r²SCAN run on quartz (silicon(IV) oxide) in P3_221, (Cu_{i}–B_{Si}) defect complex, charge 0, C1 symmetry, atom: the defect's B, with 4 O and 1 Cu as neighbours finished: on-site force constant along the stiffest axis (all other atoms fixed) = 37.2 eV/Å², intermediate principal value of the onsite force-constant tensor Φ_ii (all other atoms clamped) = 28.0 eV/Å², on-site force constant along the softest direction (all other atoms fixed) = 19.3 eV/Å²
ωB97M-V//PBE0-D3(BJ) run on gaseous Ni(acac)2, acac: acetylacetonato (remark: spin-contaminated; a ground state's spin is unsure) finished: relative energy of the triplet state (singlet = 0) = 3.9 kJ mol⁻¹
optB88-vdW//r2SCAN+rVV10 run on amorphous HfO2 with 6.7 OH/nm², reaction [C2H5S]* + HfCl4 → Cl* + [C2H5S]HfCl3 at a full inhibitor layer of ethanethiol (bound by EtSH + OH* → C2H5S* + H2O; 3.3 per nm²), less one molecule per cell,, 1.19 nm² cell (remark: not checked against measurements; from a constrained structure, not a true saddle; one patch of a glass that a learned potential made; the true top may be higher) finished: E_TS relative to the separated reactants = -0.95 eV, activation energy from the adsorbed state = 1.02 eV
ωB97M-V without VV10//ωB97X-D3(BJ) run on gaseous HfF3(NMe2), name: (dimethylamido)trifluorohafnium finished: permanent dipole moment = 2.75 D
DD-r2SCAN run on zinc-blende aluminium arsenide in F-43m, point defect C_{As}, in its lowest form at each charge (remark: not checked against measurements) finished: principal value of the isotropic elastic dipole tensor, P, for q = -1 and E_F = E_VBM (positive = expansive) = -13.8 eV
transition-state theory on PBEsol with r2SCAN+rVV10's prefactor run on one adsorbed Cu atom at a close-packed step edge of Cu(100) (remark: the same calculation in r2SCAN+rVV10 missed its lab check on barriers) finished: Γ_edge per path for hops along the step foot at 25 °C = 1.1e+06 s⁻¹, Γ_edge per path for hops along the step foot at 100 °C = 2.2e+07 s⁻¹, Γ_edge per path for hops along the step foot at 250 °C = 7e+08 s⁻¹, Γ_edge per path for hops along the step foot at 400 °C = 4.8e+09 s⁻¹
r2SCAN-D4//ωB97X-D3(BJ) run on gas-phase dissociative ionization e⁻ + ZnCpCl → ZnCl + Cp⁺ + 2 e⁻ (remark: not checked against measurements) finished: thermochemical threshold E_th(0 K) = 10.94 eV
harmonic transition-state theory on RPBE//rev-vdW-DF2 run on the reaction Al(acac)(CH3)* → Al(acac)* + CH3* on Rh(111), acac: acetylacetonate finished: base-10 logarithm of the forward reaction rate constant in s⁻¹ at 200 °C = 5.2, base-10 logarithm of the forward reaction rate constant in s⁻¹ at 300 °C = 6.4, base-10 logarithm of the forward reaction rate constant in s⁻¹ at 400 °C = 7.3, log10 k_b (s⁻¹ per site, unit coverages) at 300 °C = 1.8
HSE06 run on diamond cubic elemental silicon, point defect Rh_{Si}, charge 0, spin 1/2, about C3v symmetry, nucleus: Si with 4 Si at 2.34 to 2.35 Å, 2.34 Å from the atom with the most spin, mean of 3 alike (remark: sensitive to the k-mesh) finished: spin-up minus spin-down electron count in the atom's Voronoi cell = 0.015 electrons, p contribution to the site's PAW-sphere spin magnetisation = -0.002 electrons, d-orbital spin population in the atom's PAW sphere = 0.004 electrons
ωB97M-V//ωB97X-D3(BJ) run on gas-phase dissociative ionization e⁻ + GaMe3(NH3) → GaMe2(NH3) + CH3⁺ + 2 e⁻ (remark: not checked against measurements) finished: thermochemical threshold E_th(0 K) = 13.09 eV
harmonic transition-state theory on rev-vdW-DF2 run on step RuO(OH)* + H* → RuO* + H2O* on the Ru/Si-terminated (110) facet of RuSi in the CsCl structure (remark: this method missed its lab check on barriers; the saddle is only one stage's, and another may be higher; the barrier may be too low, as DFT didn't follow the whole path; DFT didn't follow the whole path) finished: log10 k_fwd (s⁻¹ per site, unit coverages) at 200 °C = -0.3, log10 k_fwd (s⁻¹ per site, unit coverages) at 300 °C = 2.2, log10 k_fwd (s⁻¹ per site, unit coverages) at 400 °C = 3.9, log10 k_b (s⁻¹ per site, unit coverages) at 300 °C = 5.8
B2GP-PLYP-D3(BJ)//ωB97X-D3(BJ) run on reaction GeH3(CF3)(g) + e⁻ → GeH3⁺(g) + CF3(g) + 2e⁻ (remark: not checked against measurements) finished: thermochemical threshold E_th(0 K) = 11.14 eV
HSE06 run on cubic diamond (carbon), (C_{i}–C_{i}) defect complex, in its lowest form at each charge finished: relaxation volume for q = -1, E_F at the VBM = 20.7 Å3, V_rel (q = -1, E_F = CBM) = 19.8 Å3, biaxial strain coefficient of the defect formation energy ((001) plane, tensile positive), lowest value over all orientations, charge state -1, Fermi energy at the valence-band edge = -1314 meV/%, maximum dE_f/dε over defect orientations for biaxial tensile strain in the (001) plane, q = -1, E_F at the VBM = -752 meV/%, strain sensitivity of the defect formation energy under [110] uniaxial tensile stress, signed minimum over orientations (q = -1, Fermi level at VBM) = -779 meV/%, max. dE_f/dε over orientations (uniaxial stress ∥ [110], tensile ε > 0, q = -1, E_F = E_VBM) = -244 meV/%
PBE0-D3(BJ)/SMD//B3LYP-D4 with 12 explicit outer waters run on 1e⁻ reduction of aqueous [Co(SO4)(H2O)5]⁺, ligand, in any protonation state: sulfate (remark: the method's mean absolute error on like measurements is 0.19 V) finished: standard electrode potential relative to the standard hydrogen electrode (SHE) = 1.92 V
rev-vdW-DF2 run on cyclo[C(CH(CH3)2)CH2CH2CH(CH3)CH2CH2] adsorbate on the (10-15) surface of ruthenium (remark: this method missed its lab check) finished: formation energy referenced to gas-phase CH4 and H2 = 5.38 eV
PBE0-D3(BJ)/SMD//B3LYP-D4 run on the aqueous cleavage of the Si-O bond of SiF3-OPO(OH)2 (a cluster model of phosphosilicate glass) by HF, 3 further explicit waters, etchant at 1 mol/L, associative path (remark: this method missed its lab check; the change with temperature is unreliable) finished: log10 of the reaction rate per bond in 1/s from the Eyring equation at 80 °C with 1 M etchant = 7.1
a mean-field microkinetic model on rev-vdW-DF2 (worse than guessing on published processes) run on thermal ALD of RhSi on Si-terminated MnP-type RhSi(011) (b < a < c) using CpRh(CO)2 followed by SiH4, doses: 10 Pa for 2 s then 100 Pa for 10 s, with 5 s purges (remark: this model missed its lab check; the model has no sink for the precursor's carbon, so any that stays limits growth; no sign that the precursor is stable; rests on which adsorbates are assumed to crowd each other; the precursor may go on decomposing, so the real window may end far lower; the film may be impure) finished: maximum ALD window temperature in a 50–400 °C scan = 400 °C
PBE0-D3(BJ) run on the gas-phase reaction GeH3(OSiMe3) → GeH3 + OSiMe3 finished: R(Ge-O_LG) in the reactant, LG = leaving group = 1.764 angstrom, summed Wiberg-Mayer bond order to the departing ligand = 0.79, relaxed force constant of the bond that breaks = 390 N/m, total Bader charge of the departing ligand in the reactant complex = -0.65 e, electronic dissociation energy to frozen fragments = 429 kJ mol⁻¹
HSE06 ΔSCF run on a-Al2O3/a-InGaZnO4 stack, Al atom (bonded to 4 O at 1.74 to 1.81 Å; 3.0 Å from the defect's centre; 1.3 Å into the amorphous Al2O3 from the interface) at an O vacancy (charge +2; 2.0 Å into the amorphous Al2O3 from the interface) in a stack (remark: atoms' shifts narrowly missed their lab check; one small model of the interface; includes a wider rearrangement of the stack; the frozen core made Al's shifts 12% off in test molecules; not converged with the cell's size) finished: ΔE_B(Al 2p) relative to the same atom in the defect-free system = 0.66 eV
r2SCAN-D4/SMD//B3LYP-D4 run on oxidation of the Ge–Ge bond in the Ge model cluster Ge(OH)3-GeH3 by aqueous H2O2, 3 further explicit waters, etchant at 1 mol/L, multistep oxidation (remark: this method missed its lab check; in ωB97M-V/SMD it lies below a neighboring minimum, so is no barrier from that side) finished: Gibbs free energy of the first transition state (Ge-O bond formation and 2 H transfers) relative to the separated reactants at 25 °C = 57.2 kJ mol⁻¹
r2SCAN ΔSCF on HSE06 geometries run on Al2O3-covered, arsenic-terminated In0.5Ga0.5As(001), Ga atom (bonded to 4 As at 2.49 to 2.83 Å; 2.5 Å from the defect's centre; 2.5 Å into the In0.5Ga0.5As from the interface) at an As dangling bond (backed by one As, one Ga and one In) (charge -1; 1.0 Å into the In0.5Ga0.5As from the interface) in a stack (remark: atoms' shifts narrowly missed their lab check; one small model of the interface; the alloy is an ordered stand-in) finished: ΔE_B(Ga 2p) relative to the same atom in the defect-free system = -0.44 eV
ωB97M-V//ωB97X-D3(BJ) run on gaseous Ni(CO)2(NCMe), name: (acetonitrile)dicarbonylnickel finished: energy of the optimised cation relative to the vertically ionised molecule = -0.54 eV
r2SCAN+rVV10 run on vacuum-separated Hf0.5Zr0.5O2 (101) slab containing 6 cation planes and constructed from the tetragonal structure (space group P42/nmc), indexed on a 3.6 × 3.6 × 5.2 Å cell, Hf and Zr in alternate planes, bare, doped with 1 Sr for Hf and 1 O vacancy per 45 Å² cell, dopants in the second cation layer (remark: not checked against measurements; the doped film is only metastable) finished: average effective coordination number (ECN) of strontium atoms = 7.8, ⟨d_bond⟩ of Sr = 2.464 angstrom, mean Bader charge q_B of strontium = 1.60 e, minimum distance between Sr and the oxygen vacancy = 4.02 angstrom, average change in bond vectors far from the dopants = 0.03 angstrom
ωB97M-V//ωB97X-D3(BJ) run on gas-phase dissociative electron attachment e⁻ + GeH(OMe)3 → GeH(OMe)2 + OCH3⁻ (remark: not checked against measurements) finished: thermochemical threshold E_th(0 K) = 2.36 eV